We ran r2SCAN on potassium at an interstitial site in ZnBe₃O₄ (No. 121) (remark: with one Be atom pushed out of its site) and found that its relaxation volume of one K interstitial is 27.6 Å3.
We ran r2SCAN+rVV10 on potassium at an interstitial site in ordered MgTe₀.₅Se₀.₅ (No. 160) and found that its relaxation volume of one K interstitial is 39.4 Å3 and its change in total magnetization of the cell upon insertion of one K atom is 0.00 μ_B.